PBEsol gives the (11-20) surface of Li4MgHg2Ge (space group R3m) (4.6 Å film) an average nearest-neighbor distance of 2.706 Å, a distance between the top and bottom atomic planes of the slab of 2.743 Å and a shortest interatomic distance of 2.591 Å.
PBE predicts that HfSiC2(10-10) surface (space group No. 186) (8.8 Å film) has an average nearest-neighbor distance of 1.945 Å, a distance between the top and bottom atomic planes of the slab of 8.030 Å and a shortest interatomic distance of 1.778 Å.
PBEsol predicts that HfTiC(11-20) surface (space group No. 160) (4.8 Å film) has an average nearest-neighbor distance of 2.074 Å, a distance between the top and bottom atomic planes of the slab of 3.143 Å and a shortest interatomic distance of 2.005 Å.
PBEsol predicts that ordered Ga0.5Al0.5As(11-20) surface (space group No. 156) (6.0 Å film) has an average nearest-neighbor distance of 2.442 Å, a distance between the top and bottom atomic planes of the slab of 4.464 Å and a shortest interatomic distance of 2.413 Å.